HSE06 on r2SCAN geometries gives an O atom (bonded to 1 In and 3 Ga; to 1 In and 2 Ga without the defect; 3.73 Å from the defect) at interstitial H (charge +1; as a hydroxyl; nearest metals Zn at 2.5 Å, In at 2.6 Å, Ga at 3.0 Å, In at 3.0 Å and In at 3.2 Å) in amorphous InGaZnO4 (a-InGaZnO4) (remark: such values missed their lab check; a learned potential made the glass; includes a lasting rearrangement of the glass) an electric quadrupole coupling constant C_Q of the O-17 nucleus of 2.82 MHz.

transition-state theory on rev-vdW-DF2//r2SCAN+rVV10 gives bis(dimethylamino)dimethylsilane adsorbed on methylated a-SiO2 (SiOCH model) with 2.8 Si-CH3 and 1.4 OH per nm² (1.45 nm² periodic slab, gas held at 10 Pa) (remark: not checked against measurements; one patch of a glass that a learned potential made; the slab may have a lower form) a log10(equilibrium coverage) of the molecularly adsorbed species at 250 °C, as a fraction of sites and with reactions neglected of -6.6.